{"compound": "2H-MoS2", "space_group": "No. 194", "system": "interstitial hydrogen atom (H_i), 2H polytype, at the measured lattice, charge -1, atom: Mo with 6 S at 2.36 to 2.74 Å, 4.2 Å from the defect", "method": "PBEsol ΔSCF on r²SCAN geometries", "remark": "such values missed their lab check, which had only other elements", "core-level Mo 3d binding-energy shift (relative to the perfect crystal) [eV]": -1.02}